First-principles data

Task: estimate the r2SCAN+U shifted to the HSE06 gap result for monoclinic Li4MnO6Sb (space group C2).
Answer: refractive index in the long-wavelength limit 1.88, ε_inf 3.52, index of refraction n for 589 nm light 1.92, long-wavelength birefringence 0.133, birefringence value (Δn) at λ = 589 nm 0.151 and Abbe's number 26

Task: estimate the r2SCAN shifted to the HSE06 gap with spin–orbit coupling result for cubic zinc beryllium telluride (Zn3BeTe4) (space group P-43m).
Answer: refractive index in the long-wavelength limit 2.69, ε_inf 7.26, index of refraction n for 589 nm light 2.93, threshold energy for direct absorption of 1 per micrometer 2.62 eV, computed optical absorption onset relative to Eg 0.11 eV and threshold energy for direct absorption of 10 per micrometer 3.39 eV

Task: estimate the r2SCAN+rVV10 shifted to the HSE06 gap result for C6H4N2O7 (space group P21).
Answer: refractive index in the long-wavelength limit 1.98, ε_inf 3.93, index of refraction n for 589 nm light 2.13, long-wavelength birefringence 0.581, birefringence value (Δn) at λ = 589 nm 0.781 and Abbe's number 7.3

Task: estimate the r2SCAN shifted to the HSE06 gap result for orthorhombic lanthanum gadolinium vanadium oxide (LaGd3V4O16) (space group C222).
Answer: refractive index in the long-wavelength limit 2.04, ε_inf 4.15, index of refraction n for 589 nm light 2.09, long-wavelength birefringence 0.162, birefringence value (Δn) at λ = 589 nm 0.176 and Abbe's number 28

Q: What does r2SCAN+rVV10 shifted to the HSE06 gap give for monoclinic Cl4F2HfRb2 (space group C2/m)?
A: The refractive index in the long-wavelength limit is 1.68, the ε_inf is 2.82, the index of refraction n for 589 nm light is 1.70, the long-wavelength birefringence is 0.091, the birefringence value (Δn) at λ = 589 nm is 0.102 and the Abbe's number is 44.

Task: estimate the r2SCAN shifted to the HSE06 gap result for orthorhombic sodium copper aluminum phosphide (Na2CuAlP2) (space group Ibam).
Answer: refractive index in the long-wavelength limit 2.81, ε_inf 7.90, index of refraction n for 589 nm light 3.17, long-wavelength birefringence 0.207, birefringence value (Δn) at λ = 589 nm 0.348 and threshold energy for direct absorption of 1 per micrometer 2.50 eV

Q: What does r2SCAN shifted to the HSE06 gap give for monoclinic barium aluminum hydride (Ba2AlH7) (space group C2/c)?
A: The refractive index in the long-wavelength limit is 1.96, the ε_inf is 3.85, the index of refraction n for 589 nm light is 2.03, the long-wavelength birefringence is 0.034, the birefringence value (Δn) at λ = 589 nm is 0.041 and the Abbe's number is 19.

Task: estimate the r2SCAN+rVV10 shifted to the HSE06 gap result for rhombohedral NaSbSeTe (space group R3m).
Answer: refractive index in the long-wavelength limit 3.66, ε_inf 13.4, index of refraction n for 589 nm light 4.73, long-wavelength birefringence 0.494, birefringence value (Δn) at λ = 589 nm 1.360 and threshold energy for direct absorption of 1 per micrometer 1.68 eV

Task: estimate the r2SCAN shifted to the HSE06 gap result for monoclinic rubidium potassium osmium oxide (Rb3K2OsO6) (space group C2/m).
Answer: refractive index in the long-wavelength limit 2.27, ε_inf 5.15, index of refraction n for 589 nm light 1.69, long-wavelength birefringence 0.267, birefringence value (Δn) at λ = 589 nm 0.487 and threshold energy for direct absorption of 1 per micrometer 1.40 eV

Q: What does r2SCAN+rVV10 shifted to the HSE06 gap give for triclinic Ag2Br6ILi (space group P1)?
A: The refractive index in the long-wavelength limit is 2.79, the ε_inf is 7.79, the index of refraction n for 589 nm light is 2.69, the long-wavelength birefringence is 1.477, the birefringence value (Δn) at λ = 589 nm is 1.798 and the threshold energy for direct absorption of 1 per micrometer is 1.43 eV.

Task: estimate the r2SCAN shifted to the HSE06 gap result for orthorhombic magnesium silicon nitride (space group Pna21).
Answer: refractive index in the long-wavelength limit 1.97, ε_inf 3.87, index of refraction n for 589 nm light 2.00, long-wavelength birefringence 0.019, birefringence value (Δn) at λ = 589 nm 0.021 and Abbe's number 45

Task: estimate the r2SCAN+rVV10 shifted to the HSE06 gap result for rhombohedral strontium mercury iodide (Sr2HgI4) (space group R-3m).
Answer: refractive index in the long-wavelength limit 1.93, ε_inf 3.73, index of refraction n for 589 nm light 2.00, long-wavelength birefringence 0.009, birefringence value (Δn) at λ = 589 nm 0.013 and Abbe's number 20

Q: What does r2SCAN shifted to the HSE06 gap give for monoclinic lithium praseodymium promethium selenide (Li3PrPm2Se6) (space group C2/m)?
A: The refractive index in the long-wavelength limit is 2.50, the ε_inf is 6.24, the index of refraction n for 589 nm light is 2.70, the long-wavelength birefringence is 0.107, the birefringence value (Δn) at λ = 589 nm is 0.141 and the threshold energy for direct absorption of 1 per micrometer is 3.12 eV.

Q: What does r2SCAN shifted to the HSE06 gap with spin–orbit coupling give for orthorhombic AuCsPo (space group Pmma)?
A: The refractive index in the long-wavelength limit is 2.78, the ε_inf is 7.73, the index of refraction n for 589 nm light is 3.60, the long-wavelength birefringence is 0.950, the birefringence value (Δn) at λ = 589 nm is 2.130 and the threshold energy for direct absorption of 1 per micrometer is 1.34 eV.

Task: estimate the r2SCAN+rVV10 shifted to the HSE06 gap result for monoclinic strontium europium iodide (Sr2EuI6) (space group C2/m).
Answer: refractive index in the long-wavelength limit 1.81, ε_inf 3.27, index of refraction n for 589 nm light 1.85, long-wavelength birefringence 0.026, birefringence value (Δn) at λ = 589 nm 0.033 and Abbe's number 28

Task: estimate the r2SCAN+U shifted to the HSE06 gap result for Ba2YFe3O8 (space group P4/mmm).
Answer: refractive index in the long-wavelength limit 2.16, ε_inf 4.65, index of refraction n for 589 nm light 2.24, long-wavelength birefringence 0.003, birefringence value (Δn) at λ = 589 nm 0.004 and threshold energy for direct absorption of 1 per micrometer 3.35 eV

Q: What does r2SCAN+U shifted to the HSE06 gap give for rhombohedral zinc iron rhodium oxide (Zn2Fe3RhO8) (space group R-3m)?
A: The refractive index in the long-wavelength limit is 2.25, the ε_inf is 5.04, the index of refraction n for 589 nm light is 2.39, the long-wavelength birefringence is 0.078, the birefringence value (Δn) at λ = 589 nm is 0.143 and the threshold energy for direct absorption of 1 per micrometer is 2.54 eV.

Task: estimate the r2SCAN+rVV10 shifted to the HSE06 gap result for Mn2HfSe6 (space group C2/m).
Answer: refractive index in the long-wavelength limit 4.02, ε_inf 16.1, index of refraction n for 589 nm light 3.68, long-wavelength birefringence 0.924, birefringence value (Δn) at λ = 589 nm 0.346 and threshold energy for direct absorption of 1 per micrometer 0.84 eV

Q: What does r2SCAN shifted to the HSE06 gap give for trigonal strontium magnesium osmium oxide (Sr3MgOs2O9) (space group P-3m1)?
A: The refractive index in the long-wavelength limit is 2.45, the ε_inf is 5.99, the index of refraction n for 589 nm light is 2.79, the long-wavelength birefringence is 0.058, the birefringence value (Δn) at λ = 589 nm is 0.098 and the threshold energy for direct absorption of 1 per micrometer is 2.64 eV.

Q: What does r2SCAN shifted to the HSE06 gap with spin–orbit coupling give for tetragonal F2PoRa2 (space group I4/mmm)?
A: The refractive index in the long-wavelength limit is 2.22, the ε_inf is 4.94, the index of refraction n for 589 nm light is 2.47, the long-wavelength birefringence is 0.118, the birefringence value (Δn) at λ = 589 nm is 0.268 and the threshold energy for direct absorption of 1 per micrometer is 2.05 eV.

Q: What does r2SCAN+rVV10 shifted to the HSE06 gap give for triclinic C14H10N2O2 (space group P-1)?
A: The refractive index in the long-wavelength limit is 2.00, the ε_inf is 4.01, the index of refraction n for 589 nm light is 2.30, the long-wavelength birefringence is 0.918, the birefringence value (Δn) at λ = 589 nm is 1.477 and the threshold energy for direct absorption of 1 per micrometer is 2.48 eV.

Q: What does r2SCAN+rVV10 shifted to the HSE06 gap give for triclinic Cu(C3H4O3N)2·2H2O (space group P-1)?
A: The refractive index in the long-wavelength limit is 1.64, the ε_inf is 2.68, the index of refraction n for 589 nm light is 1.66, the long-wavelength birefringence is 0.379, the birefringence value (Δn) at λ = 589 nm is 0.406 and the Abbe's number is 44.

Task: estimate the r2SCAN shifted to the HSE06 gap with spin–orbit coupling result for orthorhombic BrCaCl2Tl (space group Cmcm).
Answer: refractive index in the long-wavelength limit 1.93, ε_inf 3.73, index of refraction n for 589 nm light 1.99, long-wavelength birefringence 0.043, birefringence value (Δn) at λ = 589 nm 0.055 and Abbe's number 24

Q: What does r2SCAN shifted to the HSE06 gap give for monoclinic strontium copper zinc oxide (Sr9Cu2Zn4O14) (space group C2/m)?
A: The refractive index in the long-wavelength limit is 1.89, the ε_inf is 3.59, the index of refraction n for 589 nm light is 1.94, the long-wavelength birefringence is 0.036, the birefringence value (Δn) at λ = 589 nm is 0.044 and the Abbe's number is 27.